PBEsol ΔSCF on HSE06 geometries gives an O atom (bonded to 1 H at 0.98 Å and 3 In at 2.19 to 2.28 Å; bonded to the added H; 3.1 Å into the amorphous In2O3 from the interface) at an In vacancy with added 3 H (charge +6; 3.0 Å into the amorphous In2O3 from the interface) in a stack of a-HfO2/a-In2O3 stack (remark: atoms' shifts narrowly missed their lab check; one small model of the interface; includes a wider rearrangement of the stack; an unsure alignment) a core-level O 1s binding-energy shift (relative to the mean line inside the amorphous In2O3 without the defect) of 2.21 eV, an initial-state part of the O 1s shift (relative to the mean line inside the amorphous In2O3 without the defect) of 1.45 eV and a final-state (screening) part of the O 1s shift (relative to the mean line inside the amorphous In2O3 without the defect) of 0.76 eV.
HSE06 ΔSCF on r2SCAN geometries gives an O atom (neighbours Zn at 1.90 Å (which has 4 O), Zn at 1.94 Å (5 O), In at 2.23 Å (5 O); 2.6 Å from the defect) at interstitial H (charge -1; as H on metal; nearest metals Zn at 1.6 Å, In at 2.0 Å, Zn at 2.7 Å, Zn at 2.8 Å and Zn at 3.1 Å) in amorphous multicomponent oxide with In, Ga and Zn cations in a mole ratio of 4:2:3 (remark: not checked against measurements; a learned potential made the glass; usually not the lowest form at this charge; includes a lasting rearrangement of the glass; without the cell's charged background, about 0.2 eV higher per unit of positive charge) a core-level O 1s binding-energy shift (relative to its element's mean in the defect-free film) of -1.22 eV.
r2SCAN ΔSCF predicts that the O atom (of those within 4 Å) whose 1s level changes most at an O vacancy holding two H (charge 0) in amorphous multicomponent oxide with In, Ga and Zn cations in a mole ratio of 1:4:1 (remark: not checked against measurements; a learned potential made the glass; some sites include a lasting rearrangement of the glass) has a core-level O 1s binding-energy shift (relative to its element's mean in the defect-free film, mean over 8 sites) of 0.13 eV, a core-level O 1s binding-energy shift (relative to its element's mean in the defect-free film, lowest of 8 sites) of -0.73 eV, a core-level O 1s binding-energy shift (relative to its element's mean in the defect-free film, highest of 8 sites) of 0.89 eV and a scatter (1σ) of the core-level O 1s binding-energy shift (over 8 sites) of 0.55 eV.
PBEsol ΔSCF on HSE06 geometries gives an O atom (bonded to 1 Si at 1.59 Å and 1 Ga at 1.81 Å with an angle of 137°; 3.1 Å from the defect's centre; 1.1 Å into the amorphous SiO2 from the interface) at interstitial H (charge -1; 1.1 Å into the β-Ga2O3 from the interface) in a stack of amorphous SiO2 on β-Ga2O3(-201) (remark: atoms' shifts narrowly missed their lab check; one small model of the interface; includes a wider rearrangement of the stack; a lower structure may be missing) a core-level O 1s binding-energy shift (relative to the same atom without the defect) of -2.09 eV, an initial-state part of the O 1s shift (relative to the same atom without the defect) of -1.69 eV and a final-state (screening) part of the O 1s shift (relative to the same atom without the defect) of -0.40 eV.
r2SCAN ΔSCF on HSE06 geometries gives an O atom (bonded to 1 Zn at 1.97 Å and 3 Hf at 2.00 to 2.58 Å; 3.6 Å from the defect's centre; 1.6 Å into the amorphous HfO2 from the interface) at an O vacancy (charge +2; 1.1 Å into the amorphous HfO2 from the interface) in a stack of a-HfO2/a-InGa3Zn2O8 stack (remark: atoms' shifts narrowly missed their lab check; one small model of the interface; includes a wider rearrangement of the stack) a core-level O 1s binding-energy shift (relative to the same atom without the defect) of 0.65 eV.
HSE06 ΔSCF on r2SCAN geometries gives a complex of Hf-site Lu and Hf-site Si in m-HfO2 (charge -1, atom: O with 1 Si at 1.63 Å, 1 Hf at 2.04 Å and 1 Lu at 2.25 Å, 1.6 Å from the defect) (remark: such values missed their lab check) a core-level O 1s binding-energy shift (relative to the same site in the perfect crystal) of 0.64 eV and a core-level O 1s binding-energy shift (relative to the mean over O's sites in the perfect crystal) of 0.38 eV.
PBEsol ΔSCF on r2SCAN geometries predicts that a complex of Ga-site Al and Ga-site Sn in beta-Ga2O3 (charge +1, on the Ga site with 6 O at 1.94 to 2.07 Å, atom: O with 2 Ga at 1.90 to 2.07 Å, 1 Al at 2.05 Å and 1 Sn at 2.11 Å, 2.1 Å from the defect) (remark: such values missed their lab check) has a core-level O 1s binding-energy shift (relative to the same site in the perfect crystal) of 0.69 eV and a core-level O 1s binding-energy shift (relative to the mean over O's sites in the perfect crystal) of 0.81 eV.
LAK ΔSCF on r2SCAN geometries predicts that an O atom (of a hydroxyl; neighbours Ga at 1.93 Å (which has 5 O), Ga at 2.11 Å (6 O), In at 2.62 Å (6 O); H at 0.982 Å; 0.98 Å from the defect) at interstitial H (charge +1; as a hydroxyl; nearest metals Ga at 2.4 Å, In at 2.6 Å, Ga at 2.6 Å, In at 2.9 Å and In at 2.9 Å) in amorphous multicomponent oxide with In, Ga and Zn cations in a mole ratio of 3:1:1 (remark: a learned potential made the glass; without the cell's charged background, about 0.2 eV higher per unit of positive charge) has a core-level O 1s binding-energy shift (relative to its element's mean in the defect-free film) of 1.27 eV.